Calculated properties

InSiS₃ in P3̄1m / r2SCAN+rVV10 / compression modulus: 36 GPa
Hf4C3N in C2/m / DFT (r2SCAN) / compression modulus: 255 GPa
RuVO₄ in Cmmm / DFT (r2SCAN) / compression modulus: 254 GPa
Ca₂HgCdS₄ in I4̄2m / r2SCAN+rVV10 / compression modulus: 51 GPa
Lu₂HgO₄ in C2/m / DFT (r2SCAN) / compression modulus: 132 GPa
DyTcFe in Imma / DFT (r2SCAN) / compression modulus: 130 GPa
CeTh3O8 in R-3m / DFT (r2SCAN) / compression modulus: 197 GPa
MgGa₂Te₂S₂ in P3̄m1 / r2SCAN+rVV10 / compression modulus: 33 GPa